DFT results

compound	symmetry	system	method	remark	result
Ir5 Mn1 Ti2	Amm2	-	r2SCAN meta-GGA	-	volume 14 Å³ per atom
Fe3 Ni2 Pt1	Pmma	-	TM	doubtful: it includes the strain energy of another functional's geometry	formation energy -0.1 eV per atom
Au5 In1	R32	-	AM05	-	bulk modulus 140 GPa
Cr3 Ge1	Fm-3m	+0.5% (111) biaxial strain	r2SCAN meta-GGA	-	net magnetic moment 0.5 μB per atom
B3 Nb1 Ta1	Amm2	ε = +1.5% along [010], all other strain components zero	r2SCAN meta-GGA	-	mean distance to the nearest neighbour 2.053 Å; shortest distance from Nb to its first shell of neighbours 2.379 Å; longest distance from Nb to its first shell of neighbours 2.559 Å
BaSr3S4	P4/mmm	-	HSE06+BSE	-	refractive index at 589 nm with excitons 2.406
Co2Al2Ge	P-3m1	-	HSE12s	-	density of states within about 0.2 eV of the Fermi level 0.404 states/eV per atom
MnH2	I4/mmm	-	rVV10	not the ground state	net magnetic moment 0.0 μB per atom
In1 Sr6 Zn1	Cmmm	-	r2SCAN meta-GGA	-	formation energy -0.2 eV per atom
Cl1 Na1 O2	C2/c	-	DFT (PBEsol)	doubtful	hole mass (harmonic mean over directions) 4.121 m_e
Re1 S3 Se3 Ti2	Cm	-	HSE06 hybrid DFT	doubtful: it includes the strain energy of another functional's geometry	formation energy -1.0 eV per atom
TlCoCl3	P63/mmc	spins parallel	MS-B86bl	-	volume 27 Å³ per atom